1. YSc2InN4 (space group I4/mmm), (100) surface, 11.6 Å film: PBEsol VBM depth below vacuum 3.8 eV
2. PtNiGeSi (space group Pmn2$_{1}$, no. 31): WC DOS near E$_{F}$ (about ±0.2 eV) 0.311 states/eV per atom
3. Mo$_{2}$S$_{3}$Se (space group P3m1, no. 156), neutral V$_\text{Se}$ defect, 24-atom cell: PBE+D3(BJ) mean outward NN displacement Δr around the defect -0.044 Å, greatest distance moved by any host atom 0.056 Å
4. A15 Mo$_{3}$Ga (space group Pm$\bar{3}$n, no. 223), neutral V$_\text{Ga}$ defect, 32-atom cell, Ga-rich: PBEsol formation enthalpy 3.7 eV
5. (100)-oriented TiNiGe$_{2}$ surface (space group Pmn2$_{1}$, no. 31), 7.8 Å film: PBEsol DOS near E$_{F}$ (about ±0.2 eV) 0.596 states/eV per atom
6. Li$_{7}$Pb$_{2}$ (space group Cmmm, no. 65), Sb$_\text{Pb}$ defect (next to 13 Li and 1 Pb), 1 in 8: r2SCAN+rVV10 DOS near E$_{F}$ (about ±0.4 eV) 0.208 states/eV per atom
7. (110)-oriented ZrSnS$_{4}$ surface (space group Imma, no. 74), 10.3 Å film: optB88-vdW conduction band minimum below the vacuum level 5.3 eV
8. marcasite-type FeSe2 (space group Pnnm), (100) surface, 11.7 Å film: LDA (remark: doubtful) surface energy 1.9 J/m2